DFT results

According to PBEsol ΔSCF on r2SCAN geometries, a W atom (bonded to 1 O at 2.16 Å and 8 W at 2.63 to 3.20 Å; 3.2 Å from the defect's centre; in the electrode's outer plane) at a W vacancy (in the electrode's outer plane) in a stack of amorphous SiO2 between W(110) electrodes with 1.8 more O per nm² (remark: atoms' shifts narrowly missed their lab check; one small model of the interface; the stack has a lower, rebuilt form) has a W 4f BE shift vs. the same atom without the defect of -0.14 eV, a W 4f chemical shift due to initial-state effects, relative to the same atom in the defect-free system of -0.17 eV and a screening part of the defect-induced W 4f core-level shift (same atom, with vs. without the defect) of 0.03 eV.

At the HSE06 ΔSCF on r2SCAN geometries level, the vacancy-vacancy pair (VS–VW) in 2H-WS₂ in P6₃/mmc (2H polytype, at the measured lattice, charge -2, atom: W with 5 S at 2.27 to 2.40 Å, 2.4 Å from the defect) (remark: such values missed their lab check, which had only other elements; the ground state's spin is unsure) shows an E_B(W 4f) − E_B(W 4f, perfect crystal) of -1.30 eV.